Calculated properties

Compound	Space group	System	Theory	Result
Ba2CrO6Sb	Fm-3m	+1.5% equibiaxial strain in (111)	PBEsol+U	magnetization M 0.30 Bohr magnetons per atom
Ag2LaZn	R-3m	fixed SrAg2Zn cell	HSE06	calculated bandgap 0.00 eV
CsRbS	P42/mmc	-	PBEsol	bulk modulus K 16 GPa
RbLaPbF6	P3	-	r²SCAN	effective mass of electrons 1.90 m0